First-principles data

L12 MgAl3 by PBEsol, at 300 K with vibrations → finite-temperature volume V at room temperature (DFT-PBEsol, vibrations included) 17.80 Å^3/atom